With TASK, we obtain for a V_O carrying 2 extra H atoms near the amorphous SiO2/orthorhombic HfO2(100) interface (within orthorhombic-phase HfO2 at a distance of 0.7 Å from interface 1) (remark: one site in one model; a metastable level in HSE06; the same calculation in HSE06 missed its lab check) a (+2/+1) charge transition level above the VBM of orthorhombic HfO2 of 4.47 eV and a (+1/0) charge transition level above the VBM of orthorhombic HfO2 of 3.34 eV.
Calculations on an O vacancy near the interface of orthorhombic HfO2(100) on amorphous Al2O3 (depth 0.1 Å into o-HfO2 measured from interface 2, 1 Al + 2 Hf coordination) with TASK (remark: one site in one model; a metastable level in HSE06; the same calculation in HSE06 missed its lab check) yield a (+2/+1) charge transition level above the VBM of orthorhombic HfO2 of 4.24 eV, a (+1/0) charge transition level above the VBM of orthorhombic HfO2 of 3.29 eV and a (0/-1) charge transition level above the VBM of orthorhombic HfO2 of 5.26 eV.